First-principles data

compound	symmetry	method	band centre from the Fermi level (filled shells, Bi 6p) [eV]
Ca3Ga2Bi4	C2/c	r2SCAN+rVV10	-2.50